{"compound": "α-cristobalite SiO₂(101) with 4.9 single Si-OH groups per nm²", "system": "reaction O-HfBr3* + H → O-HfBr2* + HBr (ligand's removal by a hydrogen atom; following O-H* + HfBr4 → O-HfBr3* + HBr; the grafted Hf is bonded to one O and one OH of the surface), cell cross-section 1.63 nm² parallel to the surface", "method": "r²SCAN+rVV10", "d(H–Br) at the TS (bond formed) [Å]": 1.51, "d(Hf–Br) at the TS (bond cleaved) [Å]": 3.02, "lower limit of the transition-state imaginary frequency [1/cm]": 48}